## Ge2BiSbSe5 (space group Cm)
WC results
remark: doubtful: it includes the strain energy of another functional's geometry
formation energy per atom: -0.23 eV per atom

## In2GaNAs2 (space group I-4m2)
r2SCAN results
density: 5.892 g/cc
average distance from each atom to its closest neighbor: 2.344 Å
unit-cell edge length a: 3.962 Å
c lattice constant: 16.64 Å
mean bond length between the N site and its 4 nearest neighbours: 2.257 Å

## Mg2CdZnSeS3 (space group Pm)
AM05 results
formation energy per atom: -0.95 eV per atom

## Co2Ni2Ga3Hg (space group Fmmm)
PBEsol results
volume per atom: 12.6 A^3/atom

## thortveitite (Sc2Si2O7) (space group C2/m), +3% biaxial strain in the (100) plane
PBEsol results
static k value: 11.3

## PtAgCu2 (space group Cmmm)
HSE06 results
volume per atom: 14.1 A^3/atom

## TaNbP2O10 (space group Amm2)
PBEsol results
static k value: 16.6

## TiAuIn2 (space group P4/mmm)
PBEsol results
B0: 112 GPa